{"compound": "scandium niobium silicide ScNbSi", "space_group": "No. 139", "system": "(1 0 0) surface, 3.8 Å thin film", "method": "DFT (r2SCAN)", "work function [eV]": 3.45}